With r2SCAN, we obtain for CaPd6Cu6 in C2/m a density of states N(E) averaged over approximately E_F ± 0.4 eV of 0.335 states/eV per atom.
Calculations on Ce substituting for Y (Ce_Y) in ThSi2-type YSi2 (1 in every 10 substituted) with r2SCAN yield a density of states N(E) averaged over approximately E_F ± 0.4 eV of 0.564 states/eV per atom.
Calculations on Sr4Ni2AgAuAl8 in Cm with vdW-DF2 yield a density of states N(E) averaged over approximately E_F ± 0.4 eV of 0.466 states/eV per atom.
Calculations on Cu substituting for Ga (Cu_Ga) in CaRh3GaGe in P-6m2 (1 in every 6 substituted) with N12 yield a density of states N(E) averaged over approximately E_F ± 0.4 eV of 0.534 states/eV per atom.
Calculations on Zr4S5SeTe2 in Pm with r2SCAN-L yield a density of states N(E) averaged over approximately E_F ± 0.4 eV of 0.136 states/eV per atom.
Calculations on Mn4FeNi3Ge4 in Imm2 with r2SCAN yield a density of states N(E) averaged over approximately E_F ± 0.4 eV of 0.458 states/eV per atom, a spin polarization near the Fermi level of -23.48 % and a largest on-site spin moment of 3.768 μB.
Calculations on Sn substituting for Al in ScTiCu4GaAl in P4/mmm (1 in 4) with HSE06 yield a density of states N(E) averaged over approximately E_F ± 0.4 eV of 0.238 states/eV per atom.
Calculations on Fe substituting for Co (Fe_Co) (site 1 of 2) in Ti2IrRhCo2Al2 in P-4m2 (1 in every 8 substituted) with PBEsol yield a density of states N(E) averaged over approximately E_F ± 0.4 eV of 0.536 states/eV per atom, a spin polarization near the Fermi level of 35.46 %, a total spin moment m_s of the cell of 6.627 μB and a largest on-site spin moment of 0.862 μB.
With r2SCAN+SOC, we obtain for a neutral Ti-on-Pt antisite (Ti_Pt) in Ti3PtSi4 in Pm (cell size N_atoms = 32) a density of states N(E) averaged over approximately E_F ± 0.4 eV of 0.531 states/eV per atom.
With HSE06, we obtain for a neutral native Ir interstitial (Ir_i) in YIr6Ge3Si in P-6m2 (cell size N_atoms = 33) a density of states N(E) averaged over approximately E_F ± 0.4 eV of 0.280 states/eV per atom.
With rVV10, we obtain for IrPt2S6 in C2/m a density of states N(E) averaged over approximately E_F ± 0.4 eV of 0.481 states/eV per atom.
With PBEsol, we obtain for Sc substituting for Ta (Sc_Ta) in a sheet of TaMoS2Te2 (1 in every 6 substituted) a density of states N(E) averaged over approximately E_F ± 0.4 eV of 0.601 states/eV per atom.